Compound  System  Functional  Remark  Contribution of the assigned motion to the band [%]
OH-terminated α-cristobalite SiO$_2$(101) with 4.9 single Si-OH groups per nm²  band of the bend of OH bonded to Si (mixed with the torsion of OH bonded to Si; the lower in wavenumber of 2 such; one mode per cell) at the reacting site after the step O-HfI3* + NH3 → O-HfI2(NH2)* + HI (earlier: HfI4 binds at O-H and loses I as HI), cell area 1.6 nm²  r²SCAN+rVV10  the product may have lower forms  56